Calculated properties

DFT (r2SCAN) run on La2Pt4BiSb3 in P-4m2 finished: density = 11.5 g/cm³
DFT (r2SCAN) run on orthorhombic silver indium fluoride AgInF4 in Cmmm finished: density = 5.14 g/cm³
r2SCAN+U run on monoclinic barium cobalt fluoride Ba6Co7F26 in Cm finished: density = 5.19 g/cm³
DFT (r2SCAN) run on monoclinic BaBiC2O6 in C2/c finished: density = 5.15 g/cm³
DFT (r2SCAN) run on Ba2Sr3Zn7 in P-62m finished: density = 4.52 g/cm³
DFT (r2SCAN) run on rhombohedral strontium magnesium platinum oxide Sr2MgPtO6 in R-3 finished: density = 6.62 g/cm³
r2SCAN+rVV10 run on orthorhombic SO3 in Ama2 finished: density = 2.65 g/cm³ [lab value: SO3 (γ, Pna21): density = 2.29 g/cm³]
r2SCAN+U run on monoclinic magnesium vanadium oxide MgV6O15 in Cm finished: density = 3.67 g/cm³